| Compound | Space group | Theory | Result |
|---|---|---|---|
| NiRhSn2 | Pmc2_1, orthorhombic | DFT-r2SCAN | electrons per atom (filled shells, Sn 5p) 2.6; band centre from the Fermi level (filled shells, Sn 5p) -3.39 eV |
| Th2Zn17 | R-3m, rhombohedral | DFT-r2SCAN | width of hyperbolic range 0.00 eV; mean interband ε2 from 800 to 2500 nm 49 |
| Nb2S | C2/m, monoclinic | DFT-r2SCAN | volume 18 Å³/atom |
| Ca2MnPt4Si3 | P-4m2, tetragonal | DFT-r2SCAN | mean Bader charge (Ca) 1.44 e; mean Bader charge (Mn) 0.83 e; mean Bader charge (Pt) -1.57 e; mean Bader charge (Si) 0.85 e |
| YbMgTl2 | Fm-3m, cubic | DFT-r2SCAN | colour CIELAB (L*) 90; colour CIELAB (a*) -3; colour CIELAB (b*) 19; colour CIELAB (C*) 20 |
| CsPdF3 | Pm-3m | r2SCAN shifted to the HSE06 gap | onset of direct absorption at 10 per μm 4.06 eV; direct absorption at 589 nm 0.00 per μm; efficiency of an ideal solar cell 0.5 μm thick by direct absorption 0.0 % |
| VPd2Pt | I4/mmm, tetragonal | DFT-r2SCAN | magnetic moment 0.0 μB/atom |
| YbSbO3 | R-3 | DFT-r2SCAN | density 7.55 g/cm³ |
| BaAuGa3 | Cmcm, orthorhombic | DFT-r2SCAN | electrons per atom (filled shells, Ga 4p) 2.3; band centre from the Fermi level (filled shells, Ga 4p) -3.11 eV |
| La2Ag2Sn | Immm, orthorhombic | DFT-r2SCAN | absorption of a small sphere in water (400 to 700 nm) 20 μm²/μm³; absorption of a small sphere in water (700 to 1350 nm) 6.4 μm²/μm³ |
| NiPd2Sb4 | C2/m, monoclinic | DFT-r2SCAN | electrons per atom (filled shells, Sb 5p) 3.3; band centre from the Fermi level (filled shells, Sb 5p) -3.49 eV |
| CsRbC2 | Pnma, orthorhombic | DFT-r2SCAN | energy above hull 222 meV/atom; cohesive energy 3.99 eV/atom; density 3.42 g/cm³ |
| Fe3B2 | Immm, orthorhombic | DFT-r2SCAN | elastic constant (C44) 60.6 GPa; elastic constant (C55) 203 GPa; elastic constant (C66) 190 GPa |
| Zn2InGaO5 | P6_3/mmc, hexagonal | DFT-r2SCAN | nearest neighbours (Ga–O) 1.91 Å; nearest neighbours (Zn–O) 1.96 Å; nearest neighbours (In–O) 2.19 Å |
| Y12Cu6Bi | Im-3, cubic | DFT-r2SCAN | field gradient Vzz (Bi) 0.00 ×10²¹ V/m² |
| SrCaZn2Ge2 | P-3m1, trigonal | DFT-r2SCAN | states at the Fermi level per eV per atom of its element (Sr 4d) 0.24; states at the Fermi level per eV per atom of its element (Ca 3d) 0.13; states at the Fermi level per eV per atom of its element (Zn 3d) 0.002; states at the Fermi level per eV per atom of its element (Ge 4s) 0.001; states at the Fermi level per eV per atom of its element (Ge 4p) 0.056 |